When H2 adsorbed on a full inhibitor layer of (dimethylamino)trimethylsilane (bound by SiMe3(NMe2) + H* → SiC3H9* + C2H7N; 2.8 per nm²) on amorphous SiO2 film surface with an areal OH density of 4.1/nm² (1.45 nm² periodic slab model) is calculated with optB88-vdW//r²SCAN+rVV10 (remark: r2SCAN+rVV10 missed its lab check on layers' densities and losses; one patch of a glass that a learned potential made; the slab has a lower form), the molecular adsorption energy (negative if bound) is -0.05 eV.

We ran RPBE//r²SCAN+rVV10 on (ethylcyclopentadienyl)(pyrrolyl)ruthenium adsorbed on bare Cu(111) surface (0.88 nm² periodic slab model) (remark: not checked against measurements; a lower, reacted state exists; crowded by its periodic images) and found that its molecular adsorption energy (negative if bound) is 0.20 eV.